formula & symmetry & system & theory & remark & result \\
\hline
α-Ga2O3 & R-3c & In_{Ga}, neutral defects at 1e20 cm⁻³ & r2SCAN + T-matrix and Boltzmann transport & this method missed its lab check & κ_L (⊥ c, 300 K) 15.3 W/mK; κ_L ∥ c at 300 K 15.9 W/mK \\
β-Si3N4 & P63/m & V on Si's site, charge -1, 2 unpaired electrons, no free-carrier scattering, 1e20 defects/cm³, averaged over directions & HSE06 (partly with r2SCAN force constants) + T-matrix and Boltzmann transport & the same calculation in r2SCAN missed its lab check on dopants that give free carriers; the defect's scattering is probably a little low; leaves out scattering by the defect's spin or reorientation; this method makes the pure crystal's conductivity far too high & k_L (T = 300 K, boundary scattering length 20 nm) 17.4 W/mK; k_L (T = 300 K, boundary scattering length 100 nm) 31.9 W/mK; k_L (T = 300 K, boundary scattering length 1000 nm) 53.2 W/mK \\
3C-SiC & F-43m & B on Si's site, charge -1, no free-carrier scattering, 1e20 defects/cm³ & HSE06 (partly with r2SCAN force constants) + T-matrix and Boltzmann transport & the same calculation in r2SCAN missed its lab check on dopants that give free carriers; the defect's scattering is probably a little low & lattice thermal conductivity at 300 K with defect scattering from force-constant changes only 476 W/mK \\
sapphire (Al2O3) & - & Mg_{Al}, net charge -1 per defect, number density 1 x 10^20/cm^3, scattering by free charge carriers excluded & HSE06 (partly with r2SCAN force constants) + T-matrix and Boltzmann transport & the same calculation in r2SCAN missed its lab check on dopants that give free carriers; the defect's scattering is probably a little low & κ_L (⊥ c, 300 K) 35.4 W/mK; κ_L ∥ c at 300 K 37.1 W/mK \\
ZnInGaO4 & R3m & P on In's site, ordered model, charge +2, no free-carrier scattering, 1e20 defects/cm³, averaged over directions & HSE06 (partly with r2SCAN force constants) + T-matrix and Boltzmann transport & the same calculation in r2SCAN missed its lab check on dopants that give free carriers; the defect's scattering is probably a little low; the real, disordered material conducts heat much less well & k_L (T = 300 K, boundary scattering length 20 nm) 4.83 W/mK; k_L (T = 300 K, boundary scattering length 100 nm) 8.07 W/mK; k_L (T = 300 K, boundary scattering length 1000 nm) 13.6 W/mK \\
wurtzite aluminum nitride & - & Bi at the Al position, direction-averaged, q = +2, n_def = 1e20 cm⁻³, carrier-phonon scattering not included & PBEsol (partly with r2SCAN force constants) + T-matrix and Boltzmann transport & the same calculation in r2SCAN missed its lab check on dopants that give free carriers; the defect's scattering is probably a little low; from a small supercell, whose images affect the defect strongly & k_L (T = 300 K, boundary scattering length 20 nm) 26.8 W/mK; k_L (T = 300 K, boundary scattering length 100 nm) 52.4 W/mK; k_L (T = 300 K, boundary scattering length 1000 nm) 74.4 W/mK \\
C & Fd-3m & interstitial Ti, neutral & HSE06 (partly with r2SCAN force constants) + T-matrix and Boltzmann transport & the same calculation in r2SCAN missed its lab check; from a small supercell, whose images affect the defect strongly & phononic thermal conductivity at 300 K with 1 × 10¹⁷ defects per cubic centimeter 2590 W/mK; phonon heat conductivity for 1 × 10¹⁸ defects per cubic centimetre at 300 K 2360 W/mK; lattice thermal conductivity at 300 K for a defect concentration of 1 × 10¹⁹ cm⁻³ 1460 W/mK; lattice heat conductivity for 1 × 10²⁰ defects per cubic centimetre at 300 K 551 W/mK \\
cubic In2O3 & - & P_{O}, 1E20 defects/cm3 of charge +1, P relaxes away from the ideal site, phonon scattering by carriers not included & HSE06 (partly with r2SCAN force constants) + T-matrix and Boltzmann transport & the same calculation in r2SCAN missed its lab check on dopants that give free carriers; the defect's scattering is probably a little low & lattice thermal conductivity at 300 K with defect scattering from force-constant changes only 10.3 W/mK \\